| Compound | Theory | Distance to the nearest Au atom (at the easiest hop's saddle) [Å] | Height above the clean surface's outermost atom (at the easiest hop's saddle) [Å] | Bader charge (at the easiest hop's saddle) [e] | Magnitude of its Hirshfeld spin moment (at the easiest hop's saddle) [μB] |
|---|---|---|---|---|---|
| adsorbed Cu monomer on Au(111) stretched biaxially by 3% | r2SCAN+rVV10 | 2.43 | 1.58 | 0.30 | 0.00 |